Simulation summary

* Sc4O (Pm-3m): MS-B86bl DOS near EF (about ±0.4 eV) 1.393 states/eV per atom
* rhombohedral In6Cu7 (#166), (10-11)-oriented surface, t_film = 4.4 Å: DFT-r2SCAN specific surface energy 0.82 J m⁻²
* rhombohedral Zn2Hg2CdSe5 (#160), (11-20)-oriented surface, t_film = 8.4 Å: DFT-HSE06 electron affinity χ 4.21 eV
* monoclinic Bi2Ag2RbCs3 (#6): HISS+SOC B0 13 GPa